crystal  symmetry  method  result
K2PdBr4  I4/mmm  DFT (PBEsol)  lowest zone-center optical phonon frequency (negative if imaginary) 38.78 cm-1; ⟨ε∞⟩ 3.243; mean long-wavelength refractive index 1.801
Fr2Na6Te3Se  Fmm2  DD-RSH-CAM  theoretical direct band gap 3.089 eV